- Ga$_{2}$Rh$_{2}$Y (P4/nmm), (100) surface, film thickness 6.3 Å: BEEF-vdW vacuum work function 4.34 eV